Computed values

Formula	Symmetry	System	Functional	Formation enthalpy [eV]
HfSn₃O₈	P2/m	neutral hafnium-on-tin antisite (HfSn) (site 2 of 2), 24-atom supercell, referenced to the pure elements	MACE-MPA-0 (machine-learned potential)	-5.4